Calculated properties

In2AlAs3 in I-4m2
functional: r2SCAN meta-GGA
atomic volume: 26.5 Å3/atom

cubic Fe2CoNi in Fm-3m, #225
functional: DFT (PBEsol)
D(E) averaged from about 0.2 eV below to about 0.2 eV above E_F: 1.452 states/eV per atom
average Fermi velocity: 2.012 10⁵ m/s
electron spin polarization in an energy window around E_F: -79.69 %
maximum spin magnetic moment on a single atom: 2.693 μB

monoclinic In2GeSiO7 in Cm, #8
functional: DFT (PBEsol)
effective mass of electrons: 0.29 m_e

tetragonal FeCo2Pt3Ni2 in P4mm, #99
functional: RPBE
D(E) averaged from about 0.2 eV below to about 0.2 eV above E_F: 1.246 states/eV per atom
electron spin polarization in an energy window around E_F: -64.70 %
maximum spin magnetic moment on a single atom: 2.833 μB

orthorhombic Pb7SnS4Se4 in Cmmm, #65, (100) biaxial strain, ε = -1%
functional: PET-MAD-S 1.6 (machine-learned potential)
atomic volume: 27.6 Å3/atom

tetragonal Sc2InN3 in P4/mmm, #123
functional: DFT (PBEsol)
atomic volume: 11.7 Å3/atom

orthorhombic Ti2IrNiSi2 in Pmn2_1, #31
functional: DFT (PBEsol)
D(E) averaged from about 0.4 eV below to about 0.4 eV above E_F: 0.641 states/eV per atom

LuCl3 (lutetium chloride), freestanding sheet
functional: DFT (PBEsol)
geometric thickness (center to center of the outermost atoms): 2.917 Å
length of lattice vector a: 6.636 Å

monoclinic TiYTa2O8 in C2, #5
functional: DFT (PBE)
min. optical phonon freq. at Γ (imag. as negative): 88.32 cm^-1

monoclinic EuScMn4P4 in P2/m, #10
functional: DFT (PBEsol)
minimum distance from P to its nearest neighbors: 2.220 Å
longest P bond length in the first coordination shell: 2.298 Å

RbF in Fm-3m, +2% uniaxial strain along [110], other dimensions held
functional: GW (G₀W₀@PBE)
theoretical direct band gap: 9.421 eV
lab value: unstrained RbF (NaCl structure, Fm-3m): band gap = 10.3 eV

monoclinic Ta6O13 in C2/m, #12, (001) biaxial strain, ε = +2.4%
functional: DFT (PBE)
D(E) averaged from about 0.4 eV below to about 0.4 eV above E_F: 0.308 states/eV per atom
average in-plane normal stress (+ tensile, − compressive): 8.338 GPa

monoclinic Y3Sc2InN6 in P2/m, #10, uniaxially strained by -0.75% along [100]
functional: PET-OMat-S+D3(BJ) (machine-learned potential)
total energy per atom referenced to zero strain: 0.666 meV/atom
axial stress under uniaxial loading (tensile positive): -2.138 GPa

orthorhombic WGeSi in Amm2, #38, uniaxially strained by +2% along [010]
functional: SevenNet-l3i5 (machine-learned potential)
atomic volume: 14.6 Å3/atom

anatase titanium dioxide in I4_1/amd, #141
functional: MACE-MPA-0 (machine-learned potential)
energy relative to the P21/c phase: -83.37 meV/atom

LaYPt4Si4 in Cmmm, -0.5% uniaxial strain along [100]
functional: optB88-vdW
D(E) averaged from about 0.2 eV below to about 0.2 eV above E_F: 0.370 states/eV per atom